Calculated properties

We ran HSE06 on V_O near the SiO2/polar-face 4H-SiC interface (model 3) (2.7 Å into the amorphous SiO2 from interface 1, the Si face, (0001), of 4H-SiC against SiO2, at a site bonded to 2 Si) (remark: one site in one model; this method missed its lab check) and found that its effective correlation energy U (charge +1) is -1.19 eV.